| crystal | symmetry | case | method | remark | result |
|---|---|---|---|---|---|
| Ti5C3P2 | R-3m | neutral Ti vacancy (site 3 of 3), 40-atom cell | DFT-HSE06 | - | near-Fermi-level density of states (DOS, window half-width ≈ 0.4 eV) 0.315 states/eV per atom |
| LiUFe4P4 | No. 65 | - | DFT-HSE06 | - | near-Fermi-level density of states (DOS, window half-width ≈ 0.4 eV) 0.413 states/eV per atom |
| Pd6Ag2B | No. 225 | V_B^×, cell size N_atoms = 36 | AM05 | doubtful | near-Fermi-level density of states (DOS, window half-width ≈ 0.4 eV) 0.752 states/eV per atom |
| Ta3Mo2 | R-3m | Ti substituting for Ta (next to 7 Mo and 7 Ta), 1 in 21 | r²SCAN+D3(BJ)-ATM | - | near-Fermi-level density of states (DOS, window half-width ≈ 0.4 eV) 0.756 states/eV per atom |
| Au3SnSb2 | No. 139 | Ga_Sn, substitution level 1/5 | DFT-r2SCAN | - | near-Fermi-level density of states (DOS, window half-width ≈ 0.4 eV) 0.425 states/eV per atom |
| Ni2PbPtO6 | No. 146 | - | DFT-HSE06 | - | near-Fermi-level density of states (DOS, window half-width ≈ 0.4 eV) 0.077 states/eV per atom; highest spin moment of any atom 1.690 Bohr magnetons |
| Zr5Ge2Sb | No. 69 | - | DFT-PBEsol | - | near-Fermi-level density of states (DOS, window half-width ≈ 0.4 eV) 0.864 states/eV per atom |
| Hf2V3Pt | No. 166 | Vac_Pt^×, cell size N_atoms = 24 | DFT-HSE06 | - | near-Fermi-level density of states (DOS, window half-width ≈ 0.4 eV) 0.702 states/eV per atom |
| CoPd3Si4 | No. 6 | Au_Co, substitution level 1/4 | r²SCAN+rVV10 | - | near-Fermi-level density of states (DOS, window half-width ≈ 0.4 eV) 0.265 states/eV per atom |
| MgY2Ga2 | No. 127 | V_Mg^×, cell size N_atoms = 30 | HISS | - | near-Fermi-level density of states (DOS, window half-width ≈ 0.4 eV) 0.555 states/eV per atom |
| MoPd6Zn | No. 123 | Nb_Mo, substitution level 1/4 | DFT-HSE06 | - | near-Fermi-level density of states (DOS, window half-width ≈ 0.4 eV) 0.276 states/eV per atom |
| Pt5Ag3 | No. 8 | O_i^×, cell size N_atoms = 32 | MGGAC | - | near-Fermi-level density of states (DOS, window half-width ≈ 0.4 eV) 0.643 states/eV per atom |
| damiaoite (PtIn2) | - | Si_Pt, 25% Si doping | vdW-DF3-opt1 | - | near-Fermi-level density of states (DOS, window half-width ≈ 0.4 eV) 0.307 states/eV per atom |
| IrNi7 | Fm-3m | Co substituting for Ni (next to 2 Ir and 10 Ni), 1 in 28 | DFT-r2SCAN | - | near-Fermi-level density of states (DOS, window half-width ≈ 0.4 eV) 1.161 states/eV per atom; near-E_F spin polarization -58.61 %; net spin magnetic moment per cell 23.77 Bohr magnetons; highest spin moment of any atom 1.983 Bohr magnetons |
| HfZrGe2 | R-3m | - | HSE03 | - | near-Fermi-level density of states (DOS, window half-width ≈ 0.4 eV) 0.220 states/eV per atom |
| Sr2RuCo3Ge4 | No. 21 | - | DFT-PBEsol | doubtful: it relaxed to a cell whose proportions differ from the given one's by over 8% | near-Fermi-level density of states (DOS, window half-width ≈ 0.4 eV) 0.622 states/eV per atom |
| D022 VPd3 | No. 139 | Fe_V, substitution level 1/8 | DFT-HSE06 | doubtful: the cell isn't fully relaxed | near-Fermi-level density of states (DOS, window half-width ≈ 0.4 eV) 0.462 states/eV per atom; near-E_F spin polarization -3.08 %; net spin magnetic moment per cell 21.53 Bohr magnetons; highest spin moment of any atom 3.834 Bohr magnetons |
| Sr3Ti2AlO9 | No. 164 | W_Ti, substitution level 1/6 | DFT-PBEsol | - | near-Fermi-level density of states (DOS, window half-width ≈ 0.4 eV) 0.257 states/eV per atom |
| Ag3Zn3In | No. 176 | Zn_Ag^×, cell size N_atoms = 28 | DFT-r2SCAN | doubtful | near-Fermi-level density of states (DOS, window half-width ≈ 0.4 eV) 0.225 states/eV per atom |
| CaPd2PAs | No. 107 | - | DFT-r2SCAN | - | near-Fermi-level density of states (DOS, window half-width ≈ 0.4 eV) 0.386 states/eV per atom |
| CaNi4Ga8 | C2/m | Ge substituting for Ga (site 3 of 4), 1 in 16 | DFT (LDA) | - | near-Fermi-level density of states (DOS, window half-width ≈ 0.4 eV) 0.379 states/eV per atom |
| Y2Pd2Al | P4/mbm | neutral Pd vacancy, 30-atom cell | TASK | - | near-Fermi-level density of states (DOS, window half-width ≈ 0.4 eV) 0.540 states/eV per atom |
| NbW3S6Te2 | Cm | - | HSE06+D3(BJ) | - | near-Fermi-level density of states (DOS, window half-width ≈ 0.4 eV) 0.208 states/eV per atom |
| ZrPd9Au2 | P4/mmm | - | BLYP | - | near-Fermi-level density of states (DOS, window half-width ≈ 0.4 eV) 0.867 states/eV per atom |